Crystal; Case; Method; Remark; Result
native-oxide model for ruthenium consisting of a disordered RuO2 layer on Ru(0001) with 3.8 OH per square nanometre; 3-hexyne adsorbed, in-plane cell area 1.57 nm²; transition-state theory on optB88-vdW//r2SCAN+rVV10; "not checked against measurements; its electronic state is in doubt; one patch of a glass that a learned potential made"; "Arrhenius activation energy of molecular desorption (250 °C) 1.14 eV; log10 of the rate constant of molecular desorption in s⁻¹ (150 °C) 5.3; log10 of the rate constant of molecular desorption in s⁻¹ (250 °C) 7.9; log10 of the rate constant of molecular desorption in s⁻¹ (350 °C) 9.7; log10 of the rate constant of molecular desorption in s⁻¹ (450 °C) 10.9"
bare Mo(110); "reaction MoO2Cl2 → MoO2Cl* + Cl* at a full inhibitor layer of hexanethiol (bound by HexSH → C6H13S* + ½ H2; 5.9 per nm²), less one molecule per cell,, 1.54 nm² cell, gas at 10 Pa"; transition-state theory on optB88-vdW//r2SCAN+rVV10; "not checked against measurements; from a constrained structure, not a true saddle; the adsorbed precursor is ionized, so this holds only at about one per cell; the inhibitors move aside, over an unknown barrier; the rate leaves out the wait in a deeper state, so may be far too fast; the reference layer relaxed to a lower form; the top may be a constrained point on the way into the layer; with estimated vibrations"; "log10 of the net rate per site in s⁻¹, ignoring competing reactions (250 °C) 0.5; log10 of the net rate per site in s⁻¹, ignoring competing reactions (400 °C) 0.3; log10 of the net rate per site in s⁻¹, ignoring competing reactions (550 °C) 0.2"
amorphous HfO2 with 6.7 OH/nm²; "reaction [C4H7O2]* + Hf(NMe2)4 → NMe2* + [C4H7O2]Hf(NMe2)3* (Hf(NMe2)4 = tetrakis(dimethylamido)hafnium) at a full inhibitor layer of butanoic acid (bound by nPrCOOH + OH* → C4H7O2* + H2O; 5.0 per nm²), less one molecule per cell,, 1.19 nm² supercell, gas pressure 10 Pa"; transition-state theory on HSE06-D3(BJ)//r2SCAN+rVV10; "not checked against measurements; a higher saddle may lie on the way; from a constrained structure, not a true saddle; one patch of a glass that a learned potential made; with estimated vibrations"; log10 of the rate constant of the reaction from the adsorbed state in s⁻¹ (250 °C) -22.6
bare β-Mo2N(001); "reaction Hf(NMe2)4 → C8H23HfN4* + H* (by C-H scission, on the surface's metal atoms; Hf(NMe2)4 = tetrakis(dimethylamido)hafnium), 1.44 nm² cell, gas at 10 Pa"; transition-state theory on rev-vdW-DF2//r2SCAN+rVV10; "this method missed its lab check on sticking probabilities; its electronic state is in doubt; r2SCAN+rVV10's magnetism here may be an artefact; the slab has a lower form"; "Arrhenius activation energy of the reaction from the adsorbed state (250 °C) 0.47 eV; log10 of the rate constant of the reaction from the adsorbed state in s⁻¹ (250 °C) 8.2; log10 of the reverse rate constant in s⁻¹ (250 °C) 5.1; log10 of the reaction probability per collision (250 °C) 0.0"
pristine W(110); "MoO2Cl2 adsorbed on a full inhibitor layer of butanethiol (bound by BuSH → C4H9S* + ½ H2; 6.1 per nm²), less one molecule per cell,, 1.48 nm² supercell, gas pressure 10 Pa"; transition-state theory on rev-vdW-DF2//r2SCAN+rVV10; "not checked against measurements; it binds more strongly between the inhibitors; the adsorbed precursor is ionized, so this holds only at about one per cell; the reference layer relaxed to a lower form; with estimated vibrations"; log10 of the equilibrium fractional coverage by the intact molecule, ignoring reactions (400 °C) -7.1
TiN(111), with a full layer of O in the places of the next N, and H on one O in three; methoxo(methyl)bis(methylcyclopentadienyl)hafnium adsorbed, 1.62 nm² cell; transition-state theory on rev-vdW-DF2//r2SCAN+rVV10; not checked against measurements; "Arrhenius activation energy of molecular desorption (250 °C) 1.03 eV; log10 of the rate constant of molecular desorption in s⁻¹ (150 °C) 7.7; log10 of the rate constant of molecular desorption in s⁻¹ (250 °C) 10.0; log10 of the rate constant of molecular desorption in s⁻¹ (350 °C) 11.6; log10 of the rate constant of molecular desorption in s⁻¹ (450 °C) 12.7"
pristine Ru(0001); "reaction Ru(tmm)(CO)3 → Ru(tmm)(CO)2* + CO* (Ru(tmm)(CO)3 = tricarbonyl(trimethylenemethane)ruthenium) at a full inhibitor layer of imidazole (bound by imidazole → C3H3N2* + ½ H2; 4.4 per nm²), less one molecule per cell,, in-plane cell area 1.57 nm²"; rev-vdW-DF2//r2SCAN+rVV10; "not checked against measurements; the inhibitors move aside, over an unknown barrier; the top may be a constrained point on the way into the layer"; "transition-state energy (relative to the separated reactants) 0.61 eV; shift of the transition-state energy by the inhibitor (inhibited less uninhibited surface, each at its best site) 3.95 eV"
(0001) facet of wurtzite-type ZnO bearing 5.6 bridging hydroxyl (OH) groups per square nanometer; "reaction C6H6N* + H* → aniline at a full inhibitor layer of aniline (bound by aniline + OH* → C6H6N* + H2O; 4.9 per nm²), in-plane cell area 1.44 nm²"; r2SCAN+rVV10; "this method missed its lab check on layers' densities and losses; the initial surface has a lower form; the polar slab has an unscreened field"; "activation barrier 1.82 eV; reaction energy (to the adsorbed products) 1.05 eV; reaction energy (to the separated products) 1.96 eV"
a-WO3 surface (4.1 OH nm⁻²) representing the native oxide of tungsten; "reaction [C4H9O3P]H* + MoO2Cl2 → [C4H9O3P]MoO2Cl* + HCl at a full inhibitor layer of butylphosphonic acid (bound by BuPO3H2 + OH* → PC4H10O3* + H2O; 1.4 per nm²), less one molecule per cell,, in-plane cell area 1.46 nm²"; optB88-vdW//r2SCAN+rVV10; "not checked against measurements; a lower path may exist; from a constrained structure, not a true saddle; one patch of a glass that a learned potential made; the products lie above the transition state"; transition-state energy (relative to the separated reactants) -0.22 eV
NiAl (110), bare; "reaction Ru(EtCp)2 → C14H17Ru* + H* (by C-H scission; Ru(EtCp)2 = bis(ethylcyclopentadienyl)ruthenium) at a full inhibitor layer of butanethiol (bound by BuSH → C4H9S* + ½ H2; 6.5 per nm²), 0.92 nm² supercell, gas pressure 10 Pa"; transition-state theory on r2SCAN+rVV10; "not checked against measurements; a surface atom is drawn up, over an unknown barrier; an inhibitor lifts off the surface, over an unknown barrier; crowded by its periodic images; from a constrained structure, not a true saddle; includes a rearrangement of the surface; its electronic state is in doubt; the final products' energy is unknown; with estimated vibrations"; "log10 of the net rate per site in s⁻¹, ignoring competing reactions (150 °C) -33.7; log10 of the net rate per site in s⁻¹, ignoring competing reactions (250 °C) -27.3; log10 of the net rate per site in s⁻¹, ignoring competing reactions (350 °C) -23.0"
amorphous MoO3 with 4.1 OH per nm² (a model of molybdenum's native oxide); "MoCl5 adsorbed on a full inhibitor layer of butylphosphonic acid (bound by BuPO3H2 + OH* → PC4H10O3* + H2O; 3.4 per nm²), 1.46 nm² cell"; transition-state theory on optB88-vdW//r2SCAN+rVV10; "not checked against measurements; one patch of a glass that a learned potential made; with estimated vibrations"; "Arrhenius activation energy of molecular desorption (400 °C) 1.14 eV; log10 of the rate constant of molecular desorption in s⁻¹ (250 °C) 6.4; log10 of the rate constant of molecular desorption in s⁻¹ (400 °C) 8.9; log10 of the rate constant of molecular desorption in s⁻¹ (550 °C) 10.4"
amorphous SiO2 with 4.1 OH per nm²; "reaction Mo(MeCp)(CO)2(NO) → Mo(MeCp)(CO)(NO)* + CO (Mo(MeCp)(CO)2(NO) = dicarbonyl(methylcyclopentadienyl)(nitrosyl)molybdenum) at a full inhibitor layer of acetic acid (bound by AcOH + OH* → C2H3O2* + H2O; 3.4 per nm²), less one molecule per cell,, 1.45 nm² cell, gas at 10 Pa"; transition-state theory on rev-vdW-DF2//r2SCAN+rVV10; "not checked against measurements; an unconfirmed saddle; one patch of a glass that a learned potential made; the slab has a lower form; with estimated vibrations"; log10 of the rate constant of the reaction from the adsorbed state in s⁻¹ (250 °C) -5.2